DFT results

We ran r²SCAN+rVV10 on a slab model of the monoclinic Hf0.5Zr0.5O2 (-111) surface (P21/c, free-standing, 5 cation layers) (alternately stacked Hf and Zr planes, 2 F replacing one O at a coverage of 1 substitution(s) per 44 Å² cell on each face) (remark: not checked against measurements; the k-mesh can miss a band edge) and found that its IE (higher-E_vac face) is 7.47 eV, its ionization energy of the surface with the lower vacuum level is 7.39 eV, its electron affinity χ on the side with the higher vacuum level is 3.06 eV, its electron affinity (EA) on the lower-vacuum-level side is 2.98 eV and its calculated electronic band gap (counting any surface states) is 4.41 eV.
We ran r²SCAN+rVV10 on a free-standing (011) film of 8 cation layers cut from monoclinic (P21/c) HfO2 (with 2 H2O taken up on each face per 37 Å² cell) (remark: not checked against measurements; sensitive to the arrangement of H; the k-mesh can miss a band edge) and found that its average ionization potential of the two surfaces is 6.80 eV, its mean electron affinity of the two faces is 2.10 eV and its calculated electronic band gap (counting any surface states) is 4.69 eV.
When a freestanding (100)-oriented ZrO2 thin film 8 cation layers thick, cut from the ferroelectric orthorhombic Pca2_1 phase (polar axis ∥ c, adsorbate-free) is calculated with HSE06 on r²SCAN+rVV10 geometries (remark: this method missed its lab check; the k-mesh can miss a band edge), the ionization energy from the bulk VBM averaged over both surfaces is 8.55 eV.